When a Si_{B}-Be_{B} pair in h-boron nitride (at the measured lattice, charge +1, spin 1/2, about C1 symmetry, nucleus: B with 3 N at 1.42 to 1.46 Å, 1.46 Å from the atom with the most spin) is calculated with r2SCAN on HSE06 geometries, the CQ(¹¹B) is 3.76 MHz and the integrated spin magnetization in the atom's Voronoi volume is -0.013 electrons.